Computed values

According to DFT-PBEsol, the (001) surface of NaMoF6 in Fm-3m (12.6 Å film) has a net moment of 0.1 μB/atom.
According to r2SCAN+rVV10, the (110) surface of Cs2NaFeCl6 double perovskite in Fm-3m (10.9 Å film) has a net moment of 0.5 μB/atom.
According to HISS, tetragonal YFePdSi₂ (100) in I-4m2 (9.9 Å thick) has a net moment of 0.6 μB/atom.
At the DFT-PBEsol level, the (100) surface of YCo2Ga2 in I4/mmm (4.0 Å film) (remark: doubtful) shows a net moment of 0.2 μB/atom.
At the HSE06+D3(BJ) level, a 2D form of orthorhombic vanadium diselenide in Cmce (2L) shows a net moment of 0.3 μB/atom.
According to AM05, monoclinic Ta₂Cr₂MoFe in C2/m has a net moment of 0.3 μB/atom.
At the PBEsol+SOC level, tetragonal uranium nitride chloride (100) in P4/nmm (15.3 Å thick) shows a net moment of 0.5 μB/atom.
According to DFT (r2SCAN), monoclinic potassium manganese fluoride (001) in P2₁/m (8.8 Å thick) (remark: not the ground state) has a net moment of 1.0 μB/atom.
At the hybrid DFT (HSE06) level, monoclinic AgSnMnTe₃ (100) in P2₁/m (15.1 Å thick) shows a net moment of 0.7 μB/atom.
According to hybrid DFT (HSE06), monoclinic Mn₂Ta₂O₇ (010) in C2/m (8.9 Å thick) (remark: not the ground state) has a net moment of 0.9 μB/atom.
At the mBEEF level, cubic TaCo₂In in Fm-3m shows a net moment of 0.5 μB/atom.
According to hybrid DFT (HSE06), Fe2PtPdNi2 in P4/mmm has a net moment of 1.5 μB/atom.
According to r2SCAN+D3(BJ)-ATM, tetragonal K₂RuCl₄Br₂ (100) in I4/mmm (10.4 Å thick) has a net moment of 0.2 μB/atom.
According to hybrid DFT (HSE06), a (100)-cut slab of Co₃PtNi₂ (slab thickness of about 11 Å, indexed in the ordered cell, Ni atoms nearest the surface replaced with Cu) has a net moment of 1.2 μB/atom.
According to vdW-DF-cx, beta-nickel pyrophosphate (110) (14.9 Å thick) (remark: not the ground state) has a net moment of 0.4 μB/atom.
According to DFT-PBEsol, orthorhombic Mn₃Fe₆SiGe₂ in Immm has a net moment of 0.8 μB/atom.
At the DFT (r2SCAN) level, tetragonal FeGa₄Al in I4/mcm shows a net moment of 0.3 μB/atom.
At the DFT-PBEsol level, tetragonal V₃NbCo₂ in P4/mmm shows a net moment of 0.4 μB/atom.
At the WC level, tetragonal La₂FeAlO₆ (100) in I4/m (5.4 Å thick) (remark: not the ground state) shows a net moment of 0.5 μB/atom.
Experimentally, Fe3Pt (Pm-3m) has a saturation moment per atom of 2.2 μB (Cu3Au (L1_2) type, ordered, extrapolated to 0 K, magnetization). At the DFT (r2SCAN) level, L12 Fe3Pt in Pm-3m shows a net moment of 2.3 μB/atom.
At the DFT (r2SCAN) level, monoclinic TaNbVWTe₈ in Cm shows a net moment of 0.2 μB/atom.
According to WC, cubic TiMn₂Al in Fm-3m (remark: doubtful) has a net moment of 0.7 μB/atom.
According to hybrid DFT (HSE06), the (100) surface of WCoPt2 in I4/mmm (5.7 Å film) has a net moment of 0.5 μB/atom.
According to hybrid DFT (HSE06), tetragonal PdNi₄ (110) in I4/m (4.0 Å thick) has a net moment of 0.8 μB/atom.